First-principles data

SevenNet-l3i5 (machine-learned potential) run on Ba2BiI [#166] (remark: doubtful: it relaxed to a cell whose proportions differ from the given one's by over 8%) finished: ΔEf = -1.37 eV per atom
hybrid DFT (HSE06) run on CsSbF4 [C2], (100) surface, 11.3 Å film finished: E_vac − E_CBM = 1.86 eV